DFT results

## In3P2Sb (P3m1)
PET-OMat-S (machine-learned potential) results
volume: 29.6 Å^3/atom

## Bi4Sb (I4/mmm)
PBE+D3 results
remark: without LO-TO splitting
ω_max(Γ): 76 cm⁻¹

## IrPt2Te6 (C2/m)
r²SCAN results
electronic DOS in a window of about ±0.2 eV centered on the Fermi energy: 0.207 states/eV per atom

## TaMoIr3Co3 (Amm2)
GGA-PBEsol results
electronic DOS in a window of about ±0.2 eV centered on the Fermi energy: 0.722 states/eV per atom

## Ga5AlAs3Sb3 (P3m1), lattice fixed to that of Ga5AlP3Sb3
GGA-PBE results
computed band gap: 0.00 eV

## AlGaN2 (P3m1), -3% isotropic strain within the (11-20) plane
BLYP results
remark: without LO-TO splitting
ω_max(Γ): 712 cm⁻¹

## Ba2CaWO6 (I4/m), +2.4% biaxial strain in the (110) plane, other dimensions held
GGA-PBEsol results
strain-induced change in total energy: 13.95 meV atom⁻¹
half-trace of the in-plane stress tensor (compression negative): 6.319 GPa

## Ga7AlP8 (P3m1), (0001) plane strained biaxially by -3%, remaining dimensions unchanged
GGA-PBEsol results
average electron effective mass: 0.32 m₀